{"formula": "Mn2CoSi", "sg": "I4/mmm", "xc": "DFT (LDA)", "bulk modulus [GPa]": 260}
{"formula": "Hf3Si3N8", "sg": "No. 146", "case": "+4.5% biaxial strain in (0001), no Poisson relaxation", "xc": "DFT-PBEsol", "CBM effective mass [m_e]": 1.91}
{"formula": "Pb2FeTaO6", "sg": "No. 25", "case": "+2% strain along the [001] axis, no transverse cell relaxation", "xc": "mBEEF", "remark": "not the ground state", "calculated energy band gap [eV]": 0.4}
{"formula": "MoCu3S4", "sg": "No. 44", "xc": "DFT-r2SCAN", "formation enthalpy [eV per atom]": -0.4}
{"formula": "Pb4CdS4Te", "sg": "No. 87", "case": "uniaxial strain ε = +0.5% along [100]", "xc": "DFT-HSE06", "calculated minimum direct band gap [eV]": 1.520, "elastic strain energy [meV atom⁻¹]": 0.111, "uniaxial stress (+ tensile, − compressive) [GPa]": 0.311}
{"formula": "Sc2GaSb", "sg": "No. 63", "xc": "DFT-PBEsol", "N(E) within ~0.2 eV of EF [states/eV per atom]": 0.520, "G_VRH [GPa]": 39.50, "E_VRH [GPa]": 100.3, "Poisson's ratio (Hill)": 0.270, "longitudinal sound velocity vl (polycrystalline) [km/s]": 4.853, "vt (polycrystal) [km/s]": 2.726}
{"formula": "rhombohedral perovskite BiAlO3", "case": "(10-10)-plane biaxial strain: +1%", "xc": "evGW0@PBEsol", "calculated minimum direct band gap [eV]": 4.030}
{"formula": "SrLa2SnO6", "sg": "No. 146", "case": "ordered R3 structure with 62% unlike-atom pairs", "xc": "SevenNet-l3i5 (machine-learned potential)", "remark": "doubtful: a label or description may not fit the structure that was computed", "energy relative to the R3 ordering with 71% unlike pairs [meV atom⁻¹]": -5.802}
{"formula": "YHfNO2", "sg": "No. 24", "case": "at a pressure of 20 GPa", "xc": "DFT-PBEsol", "hole eff. mass (directional harmonic avg.) [m_e]": 0.997}
{"formula": "BaFeRhO6", "sg": "No. 149", "xc": "DFT-PBEsol", "remark": "doubtful", "vt (polycrystal) [km/s]": 2.679, "Debye temperature derived from elastic moduli [K]": 373.6}
{"formula": "Sr3CaZn4O8", "sg": "Pm", "xc": "DFT-r2SCAN", "CBM effective mass [m_e]": 0.34}
{"formula": "Sc2Ti2O7", "sg": "No. 227", "xc": "rigid-ion Morse (force field)", "longitudinal sound velocity vl (polycrystalline) [km/s]": 8.460, "vt (polycrystal) [km/s]": 4.431, "Debye temperature derived from elastic moduli [K]": 661.7}